Relaxed structures from a DFT study of interstitial Na at the perfect basal screw dislocation in GaN (P63mc)

They can include metastable forms and reference structures, such as a clean host or a free molecule. Learned potentials proposed many of the starting structures, and made any amorphous part.

The defect in the dipole's cell (Ga288N288Na, charge +2, net moment 1 μB), relaxed in r2SCAN:
577
Lattice="16.6421 -15.5336 1.5917 16.5744 15.5336 -1.592 0 0 12.7345" pbc="T T T"
N 23.27 7.44 -0.728
Ga 10.382 8.041 -0.584
N 21.44 4.862 -0.462
N 12.222 7.43 -0.456
Ga 21.434 8.104 -0.544
N 21.438 10.049 -0.506
Ga 12.222 5.483 -0.413
Ga 17.733 5.515 -0.353
N 17.741 7.458 -0.424
Ga 15.9 8.09 -0.398
N 15.908 10.037 -0.383
Ga 12.238 10.642 -0.442
Ga 17.745 10.684 -0.392
N 15.905 4.86 -0.329
N 17.745 12.632 -0.309
Ga 15.911 13.264 -0.266
N 12.201 2.256 -0.197
N 17.724 2.271 -0.194
Ga 15.883 2.914 -0.176
N 15.928 -0.323 0.106
N 21.535 -0.323 0.124
Ga 17.743 0.329 0.063
Ga 12.23 0.313 0.165
N 3.86 2.28 0.221
Ga 29.756 2.913 0.215
N 17.763 -2.905 0.311
Ga 15.917 -2.275 0.285
N 12.239 -2.922 0.376
Ga 21.484 -2.302 0.436
N 10.424 -0.325 0.367
N 26.066 2.237 0.38
Ga 10.407 -2.268 0.521
Ga 23.309 0.429 0.528
N 10.398 -5.501 0.636
Ga 7.605 2.901 0.571
N 7.61 4.852 0.631
Ga 26.067 5.505 0.604
Ga 23.306 -4.929 0.745
N 23.293 -2.976 0.793
Ga 24.203 8.096 0.844
Ga 6.7 -4.838 0.92
Ga 24.283 2.94 0.864
N 24.223 4.855 0.902
N 27.043 -5.547 1.019
N 6.69 -2.888 0.956
Ga 9.444 5.471 0.984
N 9.436 7.422 0.989
Ga 20.498 5.517 1.13
N 20.503 7.458 1.056
Ga 13.142 8.073 1.145
Ga 20.506 10.689 1.103
Ga 4.856 -2.264 1.175
Ga 27.084 -2.31 1.182
N 9.39 2.246 1.241
N 13.146 4.851 1.201
N 18.666 4.869 1.238
N 14.982 7.446 1.193
Ga 18.662 8.101 1.16
N 13.153 10.021 1.155
N 18.669 10.046 1.187
Ga 14.989 10.669 1.214
N 28.9 -2.943 1.268
Ga 6.642 0.354 1.323
N 20.472 2.26 1.284
Ga 14.977 5.499 1.251
N 14.996 12.618 1.313
Ga 18.665 13.273 1.291
N 27.159 -0.363 1.431
N 4.838 -0.315 1.4
N 14.963 2.263 1.427
Ga 13.126 2.905 1.384
Ga 18.637 2.925 1.371
N 32.552 -0.319 1.497
Ga 1.162 0.332 1.503
Ga 28.943 0.314 1.514
Ga 20.492 0.33 1.64
N 15.01 -13.264 1.744
N 18.687 -0.324 1.676
Ga 14.984 0.317 1.677
Ga 18.68 -12.61 1.766
N 13.168 -0.329 1.768
N 28.842 2.262 1.809
N 18.693 -10.659 1.923
Ga 15.012 -10.032 1.926
N 15.001 -2.915 1.89
Ga 13.161 -2.277 1.94
Ga 18.683 -2.279 1.894
Ga 4.794 2.928 1.854
N 13.173 -10.675 1.985
Ga 20.53 -10.025 2.015
N 15.002 -8.083 1.993
Ga 18.688 -7.444 2.016
N 18.693 -5.489 2
Ga 15 -4.865 1.985
N 20.529 -2.901 2.018
Ga 9.438 0.317 1.95
N 6.588 2.245 2.038
Ga 27.024 2.913 1.964
N 20.529 -8.073 2.115
Ga 13.162 -7.449 2.053
N 13.164 -5.502 2.064
Ga 20.53 -4.867 2.088
N 9.464 -8.087 2.216
Ga 9.469 -4.852 2.241
N 9.459 -2.905 2.153
N 24.374 -0.373 2.173
N 26.994 4.852 2.162
Ga 6.66 5.484 2.216
Ga 24.244 -7.477 2.346
N 24.256 -5.519 2.347
Ga 24.277 -2.318 2.371
N 7.632 -5.49 2.487
Ga 7.638 -2.251 2.538
Ga 23.265 5.513 2.504
N 23.267 7.453 2.453
Ga 26.101 -4.897 2.584
N 23.187 2.221 2.588
N 10.387 4.843 2.612
Ga 10.373 8.065 2.593
Ga 21.43 8.107 2.632
N 26.095 -2.941 2.706
N 21.427 4.878 2.722
N 12.212 7.439 2.728
N 21.437 10.051 2.675
Ga 12.222 10.655 2.738
N 3.926 -2.896 2.766
N 7.686 -0.31 2.757
Ga 10.372 2.9 2.832
Ga 21.384 2.942 2.833
Ga 12.218 5.49 2.77
Ga 17.729 5.515 2.822
N 17.74 7.459 2.757
Ga 15.899 8.091 2.784
N 15.908 10.038 2.802
Ga 17.744 10.685 2.789
Ga 29.809 -2.284 2.888
N 15.901 4.861 2.853
N 17.744 12.633 2.875
Ga 15.91 13.265 2.92
Ga 3.906 0.345 3.043
Ga 26.116 0.303 2.965
N 12.2 2.256 2.985
N 17.712 2.269 2.982
Ga 15.873 2.915 3.001
N 2.084 -0.312 3.07
N 29.832 -0.335 3.086
Ga 31.646 0.323 3.116
Ga 17.72 0.327 3.228
N 17.762 -13.256 3.338
N 15.91 -0.326 3.285
N 21.426 -0.324 3.33
Ga 12.228 0.313 3.344
Ga 15.933 -12.617 3.351
Ga 23.194 0.388 3.374
N 3.861 2.28 3.407
Ga 29.763 2.915 3.408
N 15.933 -10.668 3.507
Ga 17.77 -10.026 3.52
N 17.761 -2.909 3.491
Ga 15.915 -2.277 3.465
N 10.422 -0.325 3.549
N 26.013 2.243 3.536
N 21.46 -10.653 3.608
Ga 12.259 -10.031 3.602
N 17.766 -8.074 3.601
Ga 15.924 -7.447 3.585
N 15.926 -5.496 3.58
Ga 17.761 -4.863 3.579
N 12.239 -2.921 3.557
Ga 21.462 -2.293 3.616
N 12.235 -8.085 3.653
Ga 21.463 -7.448 3.72
N 21.469 -5.487 3.699
Ga 12.238 -4.865 3.66
Ga 10.407 -2.267 3.703
Ga 10.399 -7.44 3.794
N 10.399 -5.495 3.82
Ga 7.607 2.903 3.756
N 7.611 4.854 3.815
Ga 26.06 5.513 3.784
N 23.299 -8.092 3.912
Ga 23.311 -4.869 3.907
N 23.293 -2.901 3.93
Ga 24.237 2.953 4.027
Ga 24.202 8.105 4.026
Ga 6.7 -4.837 4.102
N 6.69 -2.887 4.139
N 24.214 4.874 4.076
N 27.023 -5.515 4.188
Ga 9.442 5.481 4.164
N 9.431 7.436 4.166
N 20.497 7.476 4.237
Ga 27.039 -2.284 4.343
Ga 20.48 5.541 4.305
Ga 13.138 8.08 4.326
Ga 18.656 8.108 4.341
N 13.145 10.029 4.332
Ga 20.506 10.692 4.285
N 28.864 -2.928 4.444
Ga 4.857 -2.263 4.358
N 9.391 2.246 4.426
N 13.143 4.854 4.382
N 18.652 4.88 4.419
Ga 14.973 5.503 4.432
N 14.978 7.45 4.375
N 18.668 10.052 4.37
Ga 14.982 10.674 4.395
N 27.057 -0.334 4.54
Ga 6.644 0.355 4.506
N 20.435 2.289 4.469
N 14.98 12.624 4.492
Ga 18.666 13.274 4.473
N 4.84 -0.314 4.584
N 14.958 2.265 4.609
Ga 13.122 2.908 4.566
Ga 18.601 2.941 4.55
N 32.554 -0.32 4.689
Ga 1.162 0.333 4.691
Ga 28.876 0.313 4.67
Ga 20.393 0.366 4.799
N 15.015 -13.262 4.933
N 13.158 -0.328 4.95
N 18.628 -0.326 4.859
Ga 14.97 0.318 4.856
Ga 18.682 -12.609 4.952
N 28.811 2.262 4.983
Ga 4.795 2.931 5.037
N 18.694 -10.657 5.107
Ga 15.015 -10.031 5.112
N 14.996 -2.916 5.07
Ga 13.157 -2.276 5.122
Ga 18.669 -2.282 5.078
Ga 9.44 0.317 5.135
Ga 26.989 2.91 5.129
N 13.177 -10.674 5.174
Ga 20.531 -10.02 5.198
N 15.002 -8.082 5.177
Ga 13.163 -7.448 5.239
Ga 18.689 -7.444 5.199
N 13.163 -5.502 5.248
N 18.693 -5.488 5.183
Ga 14.997 -4.866 5.168
N 20.521 -2.894 5.207
N 6.589 2.247 5.222
N 20.53 -8.067 5.297
Ga 20.53 -4.862 5.27
N 9.461 -2.901 5.337
N 24.353 -0.34 5.28
N 26.984 4.851 5.34
N 9.462 -8.08 5.398
Ga 9.47 -4.847 5.425
Ga 6.662 5.489 5.397
Ga 24.239 -7.453 5.524
N 24.245 -5.487 5.522
Ga 24.259 -2.279 5.538
N 23.263 7.468 5.634
N 7.633 -5.483 5.67
Ga 7.639 -2.25 5.721
N 23.152 2.369 5.714
Ga 23.258 5.532 5.68
Ga 26.091 -4.873 5.764
N 10.386 4.846 5.793
Ga 10.371 8.068 5.77
Ga 21.426 8.116 5.815
N 3.926 -2.894 5.949
N 26.075 -2.916 5.887
N 7.688 -0.309 5.941
N 21.407 4.926 5.903
N 12.211 7.442 5.91
N 17.738 7.467 5.941
N 21.436 10.058 5.859
Ga 12.219 10.661 5.918
Ga 10.372 2.902 6.015
Ga 21.326 3.012 6.007
N 15.896 4.865 6.036
Ga 12.218 5.491 5.953
Ga 17.721 5.525 6.006
Ga 15.896 8.096 5.966
N 15.906 10.042 5.981
Ga 17.742 10.689 5.971
Ga 29.788 -2.278 6.061
Ga 26.07 0.319 6.129
Ga 23.002 0.53 6.117
N 17.741 12.636 6.055
Ga 15.905 13.268 6.096
N 29.789 -0.328 6.246
Ga 3.907 0.346 6.227
N 12.201 2.258 6.171
N 17.698 2.276 6.169
Ga 15.861 2.92 6.187
N 2.086 -0.312 6.254
Ga 31.618 0.322 6.291
Ga 17.678 0.333 6.412
N 17.762 -13.254 6.524
Ga 15.933 -12.617 6.539
N 15.882 -0.327 6.467
N 21.366 -0.299 6.484
Ga 12.23 0.313 6.531
Ga 15.902 -2.277 6.648
N 3.862 2.281 6.59
Ga 29.742 2.91 6.585
N 15.933 -10.668 6.694
Ga 17.77 -10.026 6.705
N 12.241 -2.92 6.743
N 17.745 -2.914 6.67
N 10.424 -0.325 6.735
N 25.981 2.25 6.712
N 21.462 -10.65 6.791
Ga 12.251 -10.033 6.785
N 12.233 -8.086 6.837
N 17.764 -8.075 6.783
Ga 15.921 -7.448 6.769
N 15.921 -5.498 6.764
Ga 12.238 -4.864 6.845
Ga 17.755 -4.867 6.76
Ga 21.463 -2.284 6.793
Ga 21.467 -7.446 6.901
N 21.476 -5.482 6.879
Ga 10.407 -2.267 6.889
Ga 7.607 2.903 6.938
Ga 10.398 -7.437 6.977
N 10.399 -5.492 7.005
N 7.61 4.854 6.997
Ga 26.058 5.517 6.964
N 23.302 -8.086 7.091
Ga 23.313 -4.846 7.093
N 23.302 -2.858 7.134
Ga 24.225 2.99 7.193
N 24.211 4.902 7.249
Ga 24.199 8.1 7.215
Ga 6.7 -4.836 7.287
N 6.691 -2.886 7.324
Ga 9.441 5.48 7.345
N 9.43 7.435 7.345
N 27.021 -5.513 7.36
N 20.495 7.492 7.425
Ga 4.857 -2.263 7.542
Ga 27.026 -2.278 7.524
Ga 20.471 5.564 7.498
Ga 13.14 8.078 7.507
Ga 18.652 8.115 7.527
N 13.15 10.028 7.508
Ga 20.505 10.691 7.471
N 28.857 -2.921 7.625
N 9.391 2.247 7.608
N 20.426 2.302 7.647
N 13.146 4.852 7.564
N 18.648 4.889 7.603
Ga 14.976 5.503 7.619
N 14.981 7.451 7.559
N 18.664 10.057 7.554
Ga 14.986 10.675 7.576
N 27.015 -0.326 7.716
Ga 6.644 0.355 7.69
Ga 18.59 2.952 7.736
N 14.986 12.624 7.672
Ga 18.664 13.274 7.655
N 4.841 -0.314 7.768
Ga 28.849 0.312 7.843
N 14.963 2.266 7.802
Ga 13.125 2.906 7.753
N 32.543 -0.317 7.86
Ga 1.155 0.332 7.869
N 18.585 -0.332 8.027
Ga 20.328 0.374 7.978
N 14.998 -13.263 8.113
Ga 18.683 -12.608 8.136
N 13.162 -0.328 8.14
Ga 14.975 0.319 8.053
N 28.794 2.259 8.164
Ga 4.795 2.93 8.22
N 18.695 -10.656 8.292
Ga 15.009 -10.033 8.296
N 14.998 -2.914 8.261
Ga 13.158 -2.276 8.31
Ga 18.645 -2.284 8.253
Ga 9.441 0.318 8.319
Ga 26.968 2.9 8.312
N 13.169 -10.677 8.357
Ga 20.532 -10.019 8.381
N 14.999 -8.083 8.362
Ga 13.159 -7.45 8.423
Ga 18.684 -7.448 8.383
N 13.162 -5.503 8.433
N 18.684 -5.493 8.367
Ga 14.997 -4.865 8.354
Ga 20.52 -4.886 8.442
N 20.495 -2.918 8.354
N 6.59 2.247 8.405
N 20.53 -8.064 8.478
N 9.461 -2.904 8.522
N 26.973 4.842 8.522
N 9.463 -8.077 8.58
Ga 9.469 -4.851 8.611
Ga 6.661 5.487 8.579
Ga 24.238 -7.453 8.705
N 24.246 -5.482 8.706
Ga 24.29 -2.318 8.784
Ga 22.94 0.577 8.847
N 23.165 2.418 8.842
N 23.266 7.449 8.826
N 7.631 -5.486 8.856
Ga 7.639 -2.25 8.906
Ga 23.266 5.505 8.878
Ga 10.381 8.045 8.95
Ga 26.105 -4.894 8.95
N 24.412 -0.431 8.995
N 10.388 4.846 8.975
Ga 21.43 8.108 9.007
N 21.436 10.053 9.044
N 3.925 -2.895 9.133
N 26.107 -2.949 9.084
N 7.688 -0.309 9.126
N 21.404 4.932 9.083
Ga 12.222 5.485 9.137
N 12.221 7.433 9.092
N 17.74 7.466 9.128
Ga 12.235 10.651 9.101
Ga 29.796 -2.279 9.237
Ga 10.372 2.901 9.198
Ga 21.327 3.024 9.185
N 15.903 4.863 9.222
Ga 17.729 5.524 9.199
Ga 15.898 8.094 9.152
N 15.906 10.041 9.165
Ga 17.742 10.688 9.158
N 17.742 12.635 9.24
Ga 15.907 13.266 9.28
N 2.082 -0.311 9.433
N 29.789 -0.327 9.414
Ga 3.905 0.345 9.408
Ga 26.115 0.308 9.386
N 12.201 2.257 9.355
N 17.719 2.277 9.365
Ga 15.875 2.917 9.378
Ga 31.62 0.322 9.466
N 21.361 -0.294 9.553
Ga 17.714 0.333 9.623
N 17.757 -13.255 9.704
Ga 15.927 -12.618 9.716
N 15.908 -0.324 9.665
Ga 12.23 0.314 9.718
Ga 15.91 -2.275 9.838
N 3.861 2.28 9.772
Ga 29.742 2.91 9.761
N 15.931 -10.669 9.875
Ga 17.768 -10.027 9.888
N 15.925 -5.495 9.949
N 12.24 -2.921 9.928
N 17.758 -2.904 9.867
Ga 21.405 -2.347 9.929
N 10.425 -0.325 9.92
N 26.004 2.235 9.92
N 21.461 -10.651 9.973
Ga 12.242 -10.038 9.968
N 12.229 -8.09 10.021
N 17.763 -8.075 9.969
Ga 15.922 -7.447 9.953
Ga 12.236 -4.867 10.029
Ga 17.759 -4.862 9.95
Ga 21.462 -7.448 10.087
N 21.466 -5.48 10.065
Ga 10.407 -2.268 10.073
Ga 7.606 2.903 10.121
Ga 10.393 -7.446 10.165
N 10.397 -5.499 10.191
N 7.61 4.854 10.18
Ga 26.038 5.482 10.152
N 23.3 -8.086 10.272
Ga 23.31 -4.874 10.288
N 23.292 -2.89 10.366
Ga 24.211 2.846 10.442
N 24.197 4.806 10.45
Ga 24.2 8.096 10.398
N 27.043 -5.542 10.537
Ga 6.699 -4.838 10.472
N 6.69 -2.887 10.507
Ga 9.444 5.474 10.532
N 9.439 7.43 10.534
N 20.5 7.474 10.616
Ga 4.855 -2.264 10.726
Ga 27.066 -2.304 10.711
N 13.149 4.849 10.75
Ga 20.49 5.538 10.701
N 14.983 7.447 10.744
Ga 13.142 8.072 10.693
Ga 18.659 8.107 10.714
N 13.152 10.02 10.697
N 18.667 10.051 10.738
Ga 20.506 10.689 10.655
N 28.89 -2.933 10.808
N 9.39 2.246 10.791
N 20.482 2.301 10.835
N 18.662 4.879 10.791
Ga 14.979 5.5 10.804
Ga 14.989 10.671 10.763
Ga 18.664 13.272 10.84
N 27.087 -0.349 10.932
Ga 6.642 0.354 10.873
Ga 13.128 2.904 10.937
Ga 18.632 2.939 10.932
N 14.996 12.619 10.86
Na 23.059 -0.585 10.967
N 4.838 -0.314 10.95
N 32.544 -0.318 11.038
Ga 1.157 0.331 11.05
Ga 28.903 0.312 11.035
N 14.965 2.265 10.985
N 18.694 -0.312 11.228
Ga 14.982 0.319 11.239
Ga 20.481 0.385 11.177
N 14.998 -13.264 11.293
Ga 18.68 -12.61 11.317
N 13.167 -0.328 11.324
N 15 -2.914 11.446
Ga 18.677 -2.27 11.45
N 28.818 2.258 11.351
Ga 4.793 2.929 11.404
N 13.168 -10.679 11.537
N 18.693 -10.659 11.474
Ga 15.008 -10.033 11.477
N 15 -8.084 11.544
Ga 14.998 -4.865 11.538
Ga 13.159 -2.276 11.494
Ga 9.439 0.317 11.502
Ga 26.996 2.908 11.497
Ga 20.53 -10.024 11.563
Ga 13.16 -7.451 11.605
Ga 18.687 -7.444 11.567
N 13.164 -5.504 11.616
N 18.693 -5.487 11.551
Ga 20.528 -4.868 11.641
N 20.525 -2.89 11.568
N 6.589 2.246 11.588
N 20.528 -8.071 11.66
N 9.459 -2.904 11.705
N 26.982 4.846 11.708
N 9.455 -8.101 11.766
Ga 9.468 -4.851 11.794
Ga 6.661 5.482 11.765
Ga 24.244 -7.473 11.888
N 24.264 -5.505 11.891
N 7.631 -5.49 12.039
Ga 24.392 -2.504 12.046
Ga 26.144 -4.96 12.138
Ga 7.638 -2.251 12.089
Ga 23.274 5.495 12.053
N 23.24 2.163 12.176
N 10.388 4.843 12.161
N 26.199 -3.028 12.273
N 3.925 -2.897 12.317
N 7.687 -0.31 12.309
Ga 29.807 -2.284 12.43
N 24.634 -0.584 12.369
Ga 10.372 2.899 12.382
Ga 21.431 2.918 12.395
N 2.082 -0.312 12.616
N 29.816 -0.332 12.613
Ga 3.904 0.344 12.592
Ga 26.284 0.305 12.615
Ga 31.639 0.322 12.655
N 17.758 -13.256 12.887
Ga 15.928 -12.618 12.897
N 15.931 -10.669 13.056
Ga 12.248 -10.035 13.149
Ga 17.769 -10.027 13.071
Ga 15.923 -7.447 13.135
N 15.927 -5.496 13.131
Ga 17.761 -4.861 13.132
N 21.46 -10.652 13.158
N 12.232 -8.088 13.204
N 17.765 -8.075 13.151
N 21.461 -5.502 13.249
Ga 12.237 -4.868 13.212
Ga 21.458 -7.461 13.27
Ga 10.394 -7.448 13.342
N 23.301 -8.092 13.458
